First-principles data

| Compound | Symmetry | Theory | Remark | Formation enthalpy [eV atom⁻¹] | experimental value |
|---|---|---|---|---|---|
| orthorhombic W₂VTiN₄ | #25 | GGA-PBEsol | - | -0.98 | - |
| cubic AlNiFeTi | #216 | RPA@PBEsol | doubtful: it includes the strain energy of another functional's geometry | -0.48 | - |
| LuCo4Ga | F-43m | r2SCAN meta-GGA | - | -0.19 | - |
| tetragonal ZnCu₂Cl₄ | #111 | PET-OMat-S+D3(BJ) (machine-learned potential) | - | -0.88 | - |
| RuBiSe | P21/c | GGA-PBEsol | - | -0.27 | - |
| monoclinic TlRb₂CsCl₄ | #10 | HSE06 hybrid DFT | - | -1.80 | - |
| rhombohedral GaAlPdBa | #160 | HSE06 hybrid DFT | - | -0.63 | - |
| tetragonal WO₃ | #130 | r2SCAN+rVV10 | - | -2.32 | WO3 (P21/c): formation enthalpy -201.45 kcal/mol (298 K, yellow form) |
| tetragonal ZnSr₄ | #139 | HSE06 hybrid DFT | - | -0.04 | - |
| hexagonal Tl₃BO₃ | #176 | r2SCAN meta-GGA | - | -1.45 | - |
| delafossite CuYO₂ | #166 | GGA-PBEsol | - | -2.43 | - |
| rhombohedral Zn₃Cd₂S₂Se₃ | #160 | GGA-PBEsol | - | -0.65 | - |
| Mg2HgZn3O6 | P3m1 | GGA-PBEsol | - | -1.63 | - |
| orthorhombic TaB₂ | #59 | HSE06 hybrid DFT | - | -0.35 | TaB2 (hexagonal, P6/mmm): formation enthalpy -209.2 kJ/mol (298 K) |
| Ti2TaRh3 | P4/mmm | vdW-DF3-opt1 | - | -0.67 | - |
| Bi2SSe2 | R-3m | r2SCAN+D3(BJ) | - | -0.47 | - |